Computed values

wurtzite-stannite Cu<sub>2</sub>HgGeS<sub>4</sub> [Pmn2<sub>1</sub>]
functional: HSE06 with spin–orbit coupling
intrinsic Seebeck coefficient at 900 K with DOS scattering: -651 uV/K